- porous organosilicate glass (SiCOH) with two methyl groups to three Si (modelled as Si27C18O45H54), one Cl2 molecule, at one cell's bottleneck, centred 2.71 Å from the nearest atom of the undisturbed glass, closest contact Cl to H 2.78 Å, at the transition state: r2SCAN+rVV10 (remark: the glass is a bond-switching model; for the intact gas, which may also react with the glass; what the saddle joins is unconfirmed; the barrier is only a lower bound for its path) highest harmonic frequency from the guest-only partial Hessian 540 cm-1, ω_harm of the guest (2nd highest mode, fixed host) 110 cm-1, 3rd largest harmonic wavenumber of the guest species with the host immobilized 80 cm-1, ω_harm of the guest (4th highest mode, fixed host) 80 cm-1, ω_harm of the guest (5th highest mode, fixed host) 60 cm-1
- a-SiO₂ with a low mass density, one CH4 molecule, at one cell's bottleneck, in a ring of 8 Si and 8 O atoms, centred 2.62 Å from the nearest atom of the undisturbed glass, closest contact H to O 2.31 Å, at the transition state: r2SCAN+rVV10 (remark: the glass is a bond-switching model) ω_harm of the guest (7th highest mode, fixed host) 1320 cm-1, ω_harm of the guest (8th highest mode, fixed host) 1320 cm-1, ω_harm of the guest (9th highest mode, fixed host) 1310 cm-1, ω_harm of the guest (10th highest mode, fixed host) 300 cm-1, ω_harm of the guest (11th highest mode, fixed host) 250 cm-1, ω_harm of the guest (12th highest mode, fixed host) 230 cm-1
- a-SiCN:H with 39 at.% H (modeled as Si₃₆N₂₂C₂₈H₅₄), one H2 molecule, at one cell's bottleneck, in a ring of 13 Si, 10 C and 3 N atoms, centred 1.99 Å from the nearest atom of the undisturbed glass, closest contact H to H 2.13 Å, at the transition state: r2SCAN+rVV10 (remark: the glass is a bond-switching model) highest harmonic frequency from the guest-only partial Hessian 4440 cm-1, ω_harm of the guest (2nd highest mode, fixed host) 550 cm-1, 3rd largest harmonic wavenumber of the guest species with the host immobilized 390 cm-1, ω_harm of the guest (4th highest mode, fixed host) 250 cm-1
- OSG (SiCOH) with one methyl group per Si atom (modeled as Si₂₂C₂₂O₃₃H₆₆), one HCl molecule, at one cell's lowest site, centred 2.7 Å from the nearest atom of the undisturbed glass, closest contact H to O 1.80 Å, at rest: r2SCAN+rVV10 (remark: the glass is a bond-switching model) highest harmonic frequency from the guest-only partial Hessian 2490 cm-1, ω_harm of the guest (2nd highest mode, fixed host) 630 cm-1, 3rd largest harmonic wavenumber of the guest species with the host immobilized 470 cm-1, ω_harm of the guest (4th highest mode, fixed host) 110 cm-1, ω_harm of the guest (5th highest mode, fixed host) 60 cm-1, ω_harm of the guest (6th highest mode, fixed host) 40 cm-1
- amorphous silicon oxycarbide with 9% C and no H (modelled as Si42C10O64), one NO molecule, at one cell's bottleneck, in a ring of 6 Si, 1 C and 5 O atoms, centred 1.6 Å from the nearest atom of the undisturbed glass, closest contact O to O 2.27 Å, at the transition state: r2SCAN+rVV10 (remark: the glass is a bond-switching model; the search can miss sites where the gas takes an electron or reacts) highest harmonic frequency from the guest-only partial Hessian 1930 cm-1, ω_harm of the guest (2nd highest mode, fixed host) 400 cm-1, 3rd largest harmonic wavenumber of the guest species with the host immobilized 310 cm-1, ω_harm of the guest (4th highest mode, fixed host) 290 cm-1, ω_harm of the guest (5th highest mode, fixed host) 240 cm-1
- BPSG oxide with atomic ratios B/Si = 3/14 and P/Si = 2/14 (simulation cell Si₂₈B₆P₄O₇₅), one H2O molecule, at one cell's bottleneck, in a ring of 5 Si, 1 B, 1 P and 7 O atoms, centred 2.12 Å from the nearest atom of the undisturbed glass, closest contact H to O 1.91 Å, at the transition state: r2SCAN+rVV10 (remark: the glass is a bond-switching model; a lower path may be missing) ω_harm of the guest (7th highest mode, fixed host) 270 cm-1, ω_harm of the guest (8th highest mode, fixed host) 240 cm-1
- a-C:H with 36 at.% H (modeled as C₉₆H₅₄), one NH3 molecule, at one cell's lowest site, centred 2.31 Å from the nearest atom of the undisturbed glass, closest contact H to H 2.04 Å, at rest: r2SCAN+rVV10 (remark: the glass is a bond-switching model; for the intact gas, which may also react with the glass) highest harmonic frequency from the guest-only partial Hessian 3560 cm-1, ω_harm of the guest (2nd highest mode, fixed host) 3520 cm-1, 3rd largest harmonic wavenumber of the guest species with the host immobilized 3410 cm-1, ω_harm of the guest (4th highest mode, fixed host) 1640 cm-1, ω_harm of the guest (5th highest mode, fixed host) 1630 cm-1, ω_harm of the guest (6th highest mode, fixed host) 1080 cm-1
- hydrogenated amorphous silicon carbide (SiC:H) with 42% H (modelled as Si40C44H60), one Ne atom, at one cell's lowest site, centred 2.13 Å from the nearest atom of the undisturbed glass, closest contact Ne to H 2.15 Å, at rest: r2SCAN+rVV10 (remark: the glass is a bond-switching model) highest harmonic frequency from the guest-only partial Hessian 150 cm-1, ω_harm of the guest (2nd highest mode, fixed host) 120 cm-1, 3rd largest harmonic wavenumber of the guest species with the host immobilized 70 cm-1